{"formula": "CaIr2P2", "sg": "P3221", "case": "(0001) surface, ending in half a plane of Ir over P, from the bulk band edges", "xc": "r²SCAN", "ionization potential [eV]": 4.35}
{"formula": "Al5Co6Mn(010)", "sg": "Cmmm", "case": "Co2Al2 termination above MnCo2Al", "xc": "r²SCAN", "direction-averaged surface stress (tensile positive) [N/m]": 1.6}
{"formula": "Co2Pt(100)", "sg": "C2/m", "case": "CoPt termination above 2 Co", "xc": "r²SCAN", "local magnetic moment of the topmost Co atoms [μB]": 2.19, "local magnetic moment of the topmost Pt atoms [μB]": 0.41}
{"formula": "β-Ga2O3", "case": "Zn atom occupying a Ga lattice site", "xc": "r²SCAN", "(1+/0) defect level above the top of the valence band [eV]": -0.02, "(0/1−) defect level above the top of the valence band [eV]": 0.40, "lab value": "Ga2O3 (β, C2/m): defect level above the valence band = 0.79 eV (film, for Zn, deep acceptor, Zn on Ga site, Mg-Zn co-doped, optical absorption)"}
{"formula": "AlPb3Zr5(0001)", "sg": "P63/mcm", "case": "half a layer of Zr2Al termination above Zr3Pb3", "xc": "r²SCAN", "outward relaxation of surface Zr atoms relative to the slab center [Å]": -0.27, "outward relaxation of surface Al atoms relative to the slab center [Å]": -0.09}
{"formula": "In3SiF7", "sg": "Cm", "xc": "r2SCAN+rVV10", "exfoliation energy per unit area [meV/Å^2]": 20.4, "exfoliation energy per atom [meV per atom]": 55, "interlayer binding energy without relaxation of the isolated layer [meV/Å^2]": 40.5, "electrostatic potential step across the monolayer [eV]": 0.94}
{"formula": "Hf3N2O3", "sg": "Cm", "case": "N monovacancy, Wyckoff site 2a, (x, y, z) = (0.82, 0, 0.06), atomic chemical potentials minimizing the defect formation energy", "xc": "r2SCAN with HSE06 band edges", "remark": "further charges may be stable", "formation energy for E_F in the middle of the band gap [eV]": 1.81}
{"formula": "Bi2SSe2", "sg": "R3m", "case": "H in an interstitial position, at the allowed chemical potentials that minimize its formation energy", "xc": "r2SCAN+rVV10 with HSE06 band edges", "formation energy for E_F in the middle of the band gap [eV]": 0.69}